Computed values

With PET-OMat-S (machine-learned potential), we obtain for MgLu2Al7 (space group P-4m2) a bulk modulus of 64 GPa.

With PET-OMAD-S (machine-learned potential), we obtain for IrRhCuGa (space group F-43m) a bulk modulus of 220 GPa.

With DFT (PBEsol), we obtain for Sc2PtCuAl4 (space group Amm2) a bulk modulus of 115 GPa.

Calculations on Fe2Co2Ni3Pt (space group Fmmm) with PET-OMat-S (machine-learned potential) yield a bulk modulus of 187 GPa.

With DFT (PBEsol), we obtain for zinc tantalate (space group Imm2) a bulk modulus of 185 GPa.

With MACE-MPA-0 (machine-learned potential), we obtain for Sr2Ni3AuZn4 (space group Amm2) a bulk modulus of 65 GPa.

With DFT (PBEsol), we obtain for TaRhCoMn (space group I-4m2) a bulk modulus of 223 GPa.

With DFT (PBEsol), we obtain for TaRh2Al (space group I4/mmm) a bulk modulus of 240 GPa.

Calculations on ordered MgS0.75Te0.25 (space group R3m) with DFT (PBEsol) yield a bulk modulus of 50 GPa.

Calculations on ordered TaAs1.25P0.75 (space group P1) with MACE-MPA-0 (machine-learned potential) yield a bulk modulus of 151 GPa.

With SG4, we obtain for CaMg5P4 (space group P-3m1) a bulk modulus of 63 GPa.

With DFT (PBEsol), we obtain for SrAg2PtGe (space group I4mm) a bulk modulus of 85 GPa.

Calculations on SrBeAsH (space group P3m1) with MACE-MPA-0 (machine-learned potential) yield a bulk modulus of 67 GPa.

Calculations on Hf3Te2Se (space group R32) with optB88-vdW yield a bulk modulus of 107 GPa.

Calculations on SrCa2Ga (space group P4mm) with PET-OMAD-S (machine-learned potential) yield a bulk modulus of 21 GPa.

With DFT (PBEsol), we obtain for ZrSnS3Se (space group C2/m) a bulk modulus of 37 GPa.

With DFT (PBEsol), we obtain for SrPbF4 (space group R-3m) a bulk modulus of 75 GPa.

Calculations on BaCaOTe (space group P6_3mc) with HSE06 hybrid DFT yield a bulk modulus of 38 GPa.

Calculations on Ir7Ga (space group Fm-3m) with DFT (PBEsol) yield a bulk modulus of 349 GPa.

With DFT (PBEsol), we obtain for Zr2Ti2PbP (space group I4mm) a bulk modulus of 132 GPa.

With HSE06 hybrid DFT, we obtain for Ti4Al3Ag (space group I4/mmm) a bulk modulus of 122 GPa.

Calculations on Rb2ZnGeS4 (space group I-42m) with DFT (PBEsol) yield a bulk modulus of 28 GPa.

Calculations on ScHfTi2N4 (space group P2/m) with DFT (PBEsol) yield a bulk modulus of 269 GPa.

With r2SCAN meta-GGA, we obtain for Ba3Pd3Zn3AlSi2 (space group Cm) a bulk modulus of 54 GPa.